Q: What does SOGGA give for B20 RuGe (uniaxially strained by -1% along [001])?
A: The strain-induced change in total energy is 0.844 meV per atom and the tension-positive uniaxial stress is -1.852 GPa.

Q: What does PET-OMAD-S (machine-learned potential) give for In5Al2Sb3As4 in R3m, rhombohedral?
A: The V/N is 29 Å^3/atom.

Q: What does HSE06 give for SrPtH2 in R-3m (on the lattice of BaPtH2)?
A: The theoretical bandgap is 2.2 eV.

Q: What does PET-OMat-S (machine-learned potential) give for ordered Al0.8Ga0.2P0.8As0.2 in Imm2, orthorhombic?
A: The V/N is 21 Å^3/atom.

Task: estimate the HSE06 result for ordered CuAl0.5Ga0.5Te2 in I-4, tetragonal.
Answer: lowest zone-center optical phonon frequency (negative if imaginary) 58.07 cm⁻¹

Task: estimate the PBEsol result for NaLi2BrI2 in I4/mmm, tetragonal (under an applied pressure of 2 GPa).
Answer: lowest zone-center optical phonon frequency (negative if imaginary) 45.37 cm⁻¹, average high-frequency dielectric constant 4.000, directionally averaged long-wavelength refractive index 2.000 and linear birefringence (e-ray index minus o-ray index) -0.026

Q: What does SevenNet-l3i5+D3(BJ) (machine-learned potential) give for K2CaBr4 in C2/m, monoclinic?
A: The V/N is 33 Å^3/atom.

Task: estimate the PBEsol result for Ta3W5 in P4/mmm.
Answer: electron-phonon resistivity at 300 K 5 uOhm cm

Task: estimate the LDA result for In2Al2AsN3 in P3m1, trigonal.
Answer: formation enthalpy -0.6 eV atom⁻¹

Task: estimate the TASK result for Ca2ZnNAs in P21/m, monoclinic.
Answer: theoretical minimum direct band gap 2.127 eV

Q: What does PBEsol give for InHI in Immm, orthorhombic (remark: without LO-TO splitting)?
A: The highest-frequency Γ mode without LO–TO splitting is 4049 cm⁻¹.

Task: estimate the r²SCAN result for Pb2WO5 in C2/c, monoclinic.
Answer: bulk modulus 80 GPa